DFT results

the reactant-complex minimum on the gas-phase potential energy surface for MoOF4 + SiH(OSiH3)3 → MoH(O)F3 + SiF(OSiH3)3 (singlet; second reactant: a molecular model of a hydride; surface modeled: silica) was studied in ωB97X-D3(BJ), where its Mo-F distance (bond that the reaction breaks) equals 1.86 Å, its Mo-F Mayer bond order (bond that the reaction breaks) equals 0.85, its Si-H distance (bond that the reaction breaks) equals 1.46 Å, its Si-H Mayer bond order (bond that the reaction breaks) equals 0.99, its Mo-H distance (bond that the reaction forms) equals 3.51 Å and its Mo-H Mayer bond order (bond that the reaction forms) equals 0.00.
gaseous MoF2Cl3 was studied in PBE0-D3(BJ), where its Mo-F distance (centre to ligand) equals 1.803 Å, its shortest Mo-Cl distance (centre to ligand) equals 2.216 Å, its longest Mo-Cl distance (centre to ligand) equals 2.288 Å, its intrinsic atomic orbital charge on the central Mo equals 1.62 e and its Bader charge on the central Mo equals 2.44 e.
the product complex of the gas-phase abstraction MoOF4 + SiH3 → MoOF3 + SiH3F (doublet) was studied in ωB97X-D3(BJ), where its Mo-F distance (bond that the reaction breaks) equals 2.24 Å, its Mo-F Mayer bond order (bond that the reaction breaks) equals 0.20, its Si-F distance (bond that the reaction forms) equals 1.67 Å and its Si-F Mayer bond order (bond that the reaction forms) equals 0.81.
Within ωB97X-D3(BJ), gaseous MoF(NH2)⁻ (quartet, anion of: amidofluoromolybdenum) (remark: a ground state's spin is unsure) is found to have a Mo-F distance of 1.961 Å, a Mo-N distance of 1.977 Å and a F-Mo-N angle of 158 degrees.
gas-phase ligand exchange between MoF5 and Zn(C2H5)2 to form Mo(C2H5)F4 and Zn(C2H5)F was studied in ωB97X-D3(BJ), where its Mo-F distance (reacting bond in the first reactant) equals 1.81 Å, its Mo-F Mayer bond order (reacting bond in the first reactant) equals 0.96, its Hirshfeld charge on the Mo in the first reactant equals 1.08 e, its Zn-C distance (reacting bond in the second reactant) equals 1.96 Å, its Zn-C Mayer bond order (reacting bond in the second reactant) equals 0.97 and its Hirshfeld charge on the Zn in the second reactant equals 0.48 e.
the transition state of the gas-phase reaction MoF6 + SiH(NH2)3 → MoHF5 + SiF(NH2)3 (singlet path; second reactant: a molecular model of a hydride on nitride; surface modeled: silicon nitride) was studied in ωB97X-D3(BJ), where its Mo-F distance (breaking bond) equals 1.97 Å, its Mo-F Mayer bond order (breaking bond) equals 0.63, its Si-H distance (breaking bond) equals 1.63 Å, its Si-H Mayer bond order (breaking bond) equals 0.40, its Mo-H distance (forming bond) equals 1.80 Å and its Mo-H Mayer bond order (forming bond) equals 0.53.
the gas-phase silylation TS for MoO2F2 + SiH2Cl2 → MoO2(SiHCl2)F + HF (on the singlet surface) was studied in ωB97X-D3(BJ), where its Mo-F distance (breaking bond) equals 2.11 Å, its Mo-F Mayer bond order (breaking bond) equals 0.39, its H-Si distance (breaking bond) equals 1.86 Å, its H-Si Mayer bond order (breaking bond) equals 0.28, its Mo-Si distance (forming bond) equals 2.74 Å and its Mo-Si Mayer bond order (forming bond) equals 0.62.
the gas-phase TS for protolytic formation of Mo(CH3O)F5 from MoF6 and CH3OH with release of HF (on the singlet surface) was studied in ωB97X-D3(BJ), where its Mo-F distance (breaking bond) equals 2.23 Å, its Mo-F Mayer bond order (breaking bond) equals 0.47, its H-O distance (breaking bond) equals 1.28 Å, its H-O Mayer bond order (breaking bond) equals 0.35, its Mo-O distance (forming bond) equals 2.02 Å and its Mo-O Mayer bond order (forming bond) equals 0.77.
Within ωB97X-V, the product complex for the gas-phase ligand-exchange reaction MoOF4 + AlCl3 → MoOClF3 + AlCl2F (singlet state) is found to have a Mo-F distance (bond that the reaction breaks) of 2.25 Å, a Mo-F Mayer bond order (bond that the reaction breaks) of 0.29, a Al-Cl distance (bond that the reaction breaks) of 4.76 Å, a Al-Cl Mayer bond order (bond that the reaction breaks) of 0.00, a Mo-Cl distance (bond that the reaction forms) of 2.21 Å and a Mo-Cl Mayer bond order (bond that the reaction forms) of 1.19.
Within ωB97X-V, the reactant adduct in the vapor-phase ligand-exchange step MoF5 + Al(CH3)2Cl → MoClF4 + Al(CH3)2F (total electron spin 1/2) is found to have a Mo-F distance (bond that the reaction breaks) of 2.27 Å, a Mo-F Mayer bond order (bond that the reaction breaks) of 0.24, a Al-Cl distance (bond that the reaction breaks) of 2.09 Å, a Al-Cl Mayer bond order (bond that the reaction breaks) of 1.23, a Mo-Cl distance (bond that the reaction forms) of 4.86 Å and a Mo-Cl Mayer bond order (bond that the reaction forms) of 0.00.
the product complex for the gas-phase ligand-exchange reaction MoO2F2 + Al(CH3)2Cl → MoO2ClF + Al(CH3)2F (singlet state) was studied in ωB97X-D3(BJ), where its Mo-F distance (bond that the reaction breaks) equals 2.27 Å, its Mo-F Mayer bond order (bond that the reaction breaks) equals 0.27, its Al-Cl distance (bond that the reaction breaks) equals 3.95 Å, its Al-Cl Mayer bond order (bond that the reaction breaks) equals 0.00, its Mo-Cl distance (bond that the reaction forms) equals 2.23 Å and its Mo-Cl Mayer bond order (bond that the reaction forms) equals 1.11.
Within ωB97X-V, the transition state for gas-phase ligand exchange between MoOF4 and Si2H6 to give MoH(O)F3 and SiH3SiH2F (on the singlet surface) is found to have a Mo-F distance (breaking bond) of 2.10 Å, a Mo-F Mayer bond order (breaking bond) of 0.37, a Si-H distance (breaking bond) of 1.68 Å, a Si-H Mayer bond order (breaking bond) of 0.44, a Mo-H distance (forming bond) of 1.85 Å and a Mo-H Mayer bond order (forming bond) of 0.50.
the transition state for the protolysis reaction MoF6 + (CH3)2NNH2 → Mo(CH3N(CH3)NH)F5 + HF in the gas phase (on the singlet surface) was studied in ωB97X-D3(BJ), where its Mo-F distance (breaking bond) equals 2.22 Å, its Mo-F Mayer bond order (breaking bond) equals 0.51, its H-N distance (breaking bond) equals 1.20 Å, its H-N Mayer bond order (breaking bond) equals 0.51, its Mo-N distance (forming bond) equals 2.12 Å and its Mo-N Mayer bond order (forming bond) equals 1.21.
gaseous MoFCl3 (name: trichlorofluoromolybdenum) was studied in ωB97X-D3(BJ), where its Mo-F distance equals 1.833 Å, its Mo-Cl distance (center to ligand) equals 2.228 Å, its Cl-Mo-Cl angle equals 106 degrees and its Cl-Mo-F angle equals 113 degrees.
gas-phase silyl group transfer between MoOF4 and SiH4 producing MoO(SiH3)F3 and HF was studied in ωB97X-D3(BJ), where its Mo-F distance (reacting bond in the first reactant) equals 1.84 Å, its Mo-F Mayer bond order (reacting bond in the first reactant) equals 0.90, its Hirshfeld charge on the Mo in the first reactant equals 1.13 e, its H-Si distance (reacting bond in the second reactant) equals 1.48 Å and its H-Si Mayer bond order (reacting bond in the second reactant) equals 0.96.
Within ωB97X-D3(BJ), the gas-phase abstraction MoF6 + H → MoF5 + HF is found to have a Mo-F distance (reacting bond in the first reactant) of 1.82 Å, a Mo-F Mayer bond order (reacting bond in the first reactant) of 0.97 and a Hirshfeld charge on the Mo in the first reactant of 1.15 e.
Within ωB97X-D3(BJ), the transition-state structure for vapor-phase formation of MoO(NH2)F3 and SiF(OSiH3)3 from MoOF4 and Si(NH2)(OSiH3)3 (singlet path; second reactant: a molecular model of an amino group on oxide; surface modeled: silicon oxynitride) is found to have a Mo-F distance (breaking bond) of 2.19 Å, a Mo-F Mayer bond order (breaking bond) of 0.31, a Si-N distance (breaking bond) of 1.93 Å, a Si-N Mayer bond order (breaking bond) of 0.76, a Mo-N distance (forming bond) of 2.10 Å and a Mo-N Mayer bond order (forming bond) of 0.76.
the transition state of the gas-phase protolysis MoO2F2 + N2H4 → MoO2(NH2NH)F + HF (singlet path) was studied in ωB97X-D3(BJ), where its Mo-F distance (breaking bond) equals 2.32 Å, its Mo-F Mayer bond order (breaking bond) equals 0.31, its H-N distance (breaking bond) equals 1.29 Å, its H-N Mayer bond order (breaking bond) equals 0.42, its Mo-N distance (forming bond) equals 2.08 Å and its Mo-N Mayer bond order (forming bond) equals 0.91.
the transition-state structure for vapor-phase formation of MoO(CH3O)F3 and SiF(OSiH3)3 from MoOF4 and Si(OCH3)(OSiH3)3 (singlet path; second reactant: a molecular model of a methoxy group; surface modeled: silica) was studied in ωB97X-D3(BJ), where its Mo-F distance (breaking bond) equals 2.14 Å, its Mo-F Mayer bond order (breaking bond) equals 0.29, its Si-O distance (breaking bond) equals 1.87 Å, its Si-O Mayer bond order (breaking bond) equals 0.58, its Mo-O distance (forming bond) equals 2.00 Å and its Mo-O Mayer bond order (forming bond) equals 0.58.
Within ωB97X-D3(BJ), the transition state for gas-phase ligand exchange between MoO2F2 and AlH(CH3)2 to give MoH(O)2F and Al(CH3)2F (step 2 of 2 on the singlet surface) is found to have a Mo-F distance (bond that the reaction breaks) of 2.32 Å, a Mo-F Mayer bond order (bond that the reaction breaks) of 0.20, a Al-H distance (bond that the reaction breaks) of 2.54 Å, a Al-H Mayer bond order (bond that the reaction breaks) of 0.04, a Mo-H distance (bond that the reaction forms) of 1.72 Å and a Mo-H Mayer bond order (bond that the reaction forms) of 0.91.
Within ωB97X-D3(BJ), the complexed product pair [MoH(O)F3···SiF(OSiH3)3] from the reaction of MoOF4 with SiH(OSiH3)3 in the gas phase (singlet; second reactant: a molecular model of a hydride; surface modeled: silica) is found to have a Mo-F distance (bond that the reaction breaks) of 2.53 Å, a Mo-F Mayer bond order (bond that the reaction breaks) of 0.14, a Si-H distance (bond that the reaction breaks) of 3.57 Å, a Si-H Mayer bond order (bond that the reaction breaks) of 0.00, a Mo-H distance (bond that the reaction forms) of 1.69 Å and a Mo-H Mayer bond order (bond that the reaction forms) of 0.92.
Within ωB97X-D3(BJ), gaseous MoF2 (name: molybdenum difluoride) is found to have a Mo-F distance (center to ligand) of 1.879 Å and a F-Mo-F angle of 134 degrees.
gaseous MoFCl5 (name: pentachlorofluoromolybdenum) was studied in ωB97X-D3(BJ), where its Mo-F distance equals 1.840 Å, its shortest Mo-Cl distance (center to ligand) equals 2.245 Å, its longest Mo-Cl distance (center to ligand) equals 2.262 Å, its smallest Cl-Mo-Cl angle equals 90 degrees, its largest Cl-Mo-Cl angle equals 177 degrees and its smallest Cl-Mo-F angle equals 88 degrees.
Within ωB97X-D3(BJ), the gas-phase ligand exchange MoOF4 + SiH2Cl2 → MoH(O)F3 + SiHCl2F is found to have a Mo-F distance (reacting bond in the first reactant) of 1.84 Å, a Mo-F Mayer bond order (reacting bond in the first reactant) of 0.90, a Hirshfeld charge on the Mo in the first reactant of 1.13 e, a Si-H distance (reacting bond in the second reactant) of 1.47 Å, a Si-H Mayer bond order (reacting bond in the second reactant) of 0.94 and a Hirshfeld charge on the Si in the second reactant of 0.35 e.
the transition state of the gas-phase ligand exchange MoF6 + AlI3 → MoF5I + AlFI2 (singlet path, step 2 of 2) was studied in ωB97X-V, where its Mo-F distance (bond that the reaction breaks) equals 3.38 Å, its Mo-F Mayer bond order (bond that the reaction breaks) equals 0.04, its Al-I distance (bond that the reaction breaks) equals 2.85 Å, its Al-I Mayer bond order (bond that the reaction breaks) equals 0.39, its Mo-I distance (bond that the reaction forms) equals 2.78 Å and its Mo-I Mayer bond order (bond that the reaction forms) equals 1.02.
the transition-state structure for vapor-phase formation of Mo(NH2)F5 and SiF(OSiH3)3 from MoF6 and Si(NH2)(OSiH3)3 (singlet path; second reactant: a molecular model of an amino group on oxide; surface modeled: silicon oxynitride) was studied in ωB97X-D3(BJ), where its Mo-F distance (breaking bond) equals 2.09 Å, its Mo-F Mayer bond order (breaking bond) equals 0.46, its Si-N distance (breaking bond) equals 1.89 Å, its Si-N Mayer bond order (breaking bond) equals 0.82, its Mo-N distance (forming bond) equals 2.13 Å and its Mo-N Mayer bond order (forming bond) equals 0.80.
Within ωB97X-D3(BJ), the precursor complex for the gas-phase MoOF4 + SiCl2 → MoO(SiCl2F)F3 insertion (singlet state) is found to have a Mo-F distance (bond that the reaction breaks) of 2.02 Å, a Mo-F Mayer bond order (bond that the reaction breaks) of 0.44, a Mo-Si distance (bond that the reaction forms) of 3.36 Å, a Mo-Si Mayer bond order (bond that the reaction forms) of 0.04, a Si-F distance (bond that the reaction forms) of 1.92 Å and a Si-F Mayer bond order (bond that the reaction forms) of 0.45.
gaseous MoOF was studied in PBE0-D3(BJ), where its Mo-F distance (centre to ligand) equals 1.88 Å, its Mo-O distance (centre to ligand) equals 1.663 Å, its intrinsic atomic orbital charge on the central Mo equals 1.08 e and its Bader charge on the central Mo equals 1.54 e.
the gas-phase TS for protolytic formation of MoO2(CH3O)F from MoO2F2 and CH3OH with release of HF (on the singlet surface) was studied in ωB97X-D3(BJ), where its Mo-F distance (breaking bond) equals 2.23 Å, its Mo-F Mayer bond order (breaking bond) equals 0.36, its H-O distance (breaking bond) equals 1.24 Å, its H-O Mayer bond order (breaking bond) equals 0.40, its Mo-O distance (forming bond) equals 2.01 Å and its Mo-O Mayer bond order (forming bond) equals 0.60.
Within ωB97X-D3(BJ), the gas-phase insertion MoF5 + SiH2 → Mo(SiH2F)F4 is found to have a Mo-F distance (reacting bond in the first reactant) of 1.81 Å, a Mo-F Mayer bond order (reacting bond in the first reactant) of 0.96 and a Hirshfeld charge on the Mo in the first reactant of 1.08 e.
gaseous MoF3 was studied in PBE0-D3(BJ), where its Mo-F distance (centre to ligand) equals 1.852 Å, its intrinsic atomic orbital charge on the central Mo equals 1.51 e and its Bader charge on the central Mo equals 1.95 e.
the gas-phase reaction MoF6 + Si(OH)(NH2)3 → Mo(OSi(NH2)3)F5 + HF (second reactant: a molecular model of a silanol on nitride; surface modeled: silicon nitride) was studied in ωB97X-D3(BJ), where its Mo-F distance (reacting bond in the first reactant) equals 1.82 Å, its Mo-F Mayer bond order (reacting bond in the first reactant) equals 0.97, its Hirshfeld charge on the Mo in the first reactant equals 1.15 e, its H-O distance (reacting bond in the second reactant) equals 0.96 Å and its H-O Mayer bond order (reacting bond in the second reactant) equals 0.94.